thermal ALD cycle MoOCl₄/purge/O₂/purge/H₂/purge for Mo growth on Mo(110), doses: 10 Pa for 2 s then 100 Pa for 10 s then 100 Pa for 10 s, with 5 s purges by a mean-field microkinetic model on r²SCAN+rVV10//rev-vdW-DF2 (worse than guessing on published processes) (remark: this model missed its lab check; saturation is unsure, as dense layers rebuild the surface; no growth of Mo, with solid MoO2 favoured; that may be false, as this functional puts deposition too far uphill) -> net growth per cycle (GPC) of Mo at 100 °C 0.00 atoms/nm², net growth per cycle (GPC) of Mo at 200 °C 0.00 atoms/nm², net growth per cycle (GPC) of Mo at 300 °C 0.00 atoms/nm², net growth per cycle (GPC) of Mo at 400 °C 0.00 atoms/nm²